Simulation summary

Compound; Symmetry; Theory; Result
Ce(BH4)3; Fm-3c; r²SCAN; "quadrupole coupling size (H) 0.120 MHz; highest NQR line (H) 0.095 MHz"
Pt3InB; R-3m; r²SCAN; "quadrupole coupling size (B) 0.701 MHz; highest NQR line (B) 0.351 MHz"
NaLu(CO3)2; C2/c; r²SCAN; "quadrupole coupling size (Lu) 738 MHz; highest NQR line (Lu) 153 MHz; field gradient Vzz (C) 3.04 ×10²¹ V/m²; field gradient's asymmetry (C) 0.05"
SrScB12; P4/mmm; r²SCAN; "quadrupole coupling size (Sc) 0.361 MHz; highest NQR line (Sc) 0.077 MHz"
Li4MnGeO6; C2; r²SCAN+U; "quadrupole coupling size (Ge) 4.50 MHz; highest NQR line (Ge) 0.739 MHz"
BiO(NO3); Aem2; r²SCAN+rVV10; "quadrupole coupling size (N) 0.558 MHz; highest NQR line (N) 0.447 MHz"
ZrTaNi6; P-6m2; r²SCAN; "quadrupole coupling size (Ta) 959 MHz; highest NQR line (Ta) 206 MHz"
Ba3Sr2Sb3; P63/mcm; r²SCAN+rVV10; "quadrupole coupling size (Sr) 7.88 MHz; highest NQR line (Sr) 1.31 MHz; field gradient Vzz (Sb) -9.61 ×10²¹ V/m²; field gradient's asymmetry (Sb) 0.12; quadrupole coupling size (Sb) 126 MHz; highest NQR line (Sb) 37.8 MHz"
VPdPtAu; P4mm; r²SCAN; "quadrupole coupling size (Pd) 39.5 MHz; highest NQR line (Pd) 11.4 MHz"
KNiAsCl6; P312; r²SCAN+U+rVV10; "quadrupole coupling size (Ni) 1.23 MHz; highest NQR line (Ni) 0.615 MHz; field gradient Vzz (As) 0.29 ×10²¹ V/m²; field gradient's asymmetry (As) 0.00; quadrupole coupling size (As) 2.17 MHz; highest NQR line (As) 1.09 MHz"
La5Ge2As; I4/mcm; r²SCAN; "quadrupole coupling size (As) 3.83 MHz; highest NQR line (As) 1.91 MHz"
TaVC; P3m1; r²SCAN; "quadrupole coupling size (V) 4.15 MHz; highest NQR line (V) 0.889 MHz; field gradient Vzz (C) 0.10 ×10²¹ V/m²; field gradient's asymmetry (C) 0.00"